First-principles data

Compound & Symmetry & Functional & Reflectivity (450 nm) [%] & Reflectivity (550 nm) [%] & Reflectivity (633 nm) [%] & Reflectivity (650 nm) [%] \\
\hline
BaSrAuGeSi$_{2}$ & #69 & r2SCAN meta-GGA & 41 & 42 & 40 & 40 \\
Ag3ZnAl2 & Pmmn & r2SCAN meta-GGA & 68 & 69 & 68 & 67 \\